Calculated properties

Calculations on N on O's site in MgAl2O4 in Cmcm with the study of a defect (r2SCAN, against HSE06's band edges) yield a defect's formation energy in mid-gap, under the growth that favours it of 0.70 eV. With r2SCAN, we obtain for KMg6AlGe3O13(OH)F in P1 an energy of formation of -2.56 eV/atom. Calculations on tetragonal Ga3 K1 Pt4 in P4/mmm with r2SCAN+rVV10 yield a bulk modulus of 103 GPa. Calculations on trigonal Bi4 Ge1 Se7 in P-3m1 with HSE06 yield a theoretical band gap of 0.90 eV. With r2SCAN, we obtain for orthorhombic Ga16 Sb1 Y7 in Amm2 an energy of formation of -0.63 eV/atom. With r2SCAN, we obtain for trigonal Bi2 Gd8 O15 in P-3m1 a shear modulus of 41 GPa and a Young's modulus of 113 GPa. With r2SCAN, we obtain for Sc3BiAs in Pnma an energy of formation of -1.02 eV/atom. Calculations on Ga2(SeO4)3 in R-3 with r2SCAN+rVV10 yield a bulk modulus of 60 GPa. Calculations on orthorhombic Mn3 Os2 Si1(010) in Immm (slab: large) with r2SCAN yield an adsorption energy of N by r2SCAN of -1.22 eV, an adsorption energy of O by r2SCAN of -0.45 eV and an adsorption energy of N less that of O by r2SCAN of -0.77 eV. Calculations on monoclinic Al1 Ge2 Ir2 Pd1 Te3 in P2_1/c with r2SCAN+rVV10 yield an energy of formation of -0.47 eV/atom. When V2O5 (orthorhombic, Pmmn) is measured, the formation enthalpy is -1551 kJ/mol (298 K). With r2SCAN+U, we obtain for γ′-V2O5 an energy of formation of -2.28 eV/atom. With r2SCANh, we obtain for triclinic Au1 Bi4 In1 O28 Sn6 Y4 in P1 an energy of formation of -2.06 eV/atom.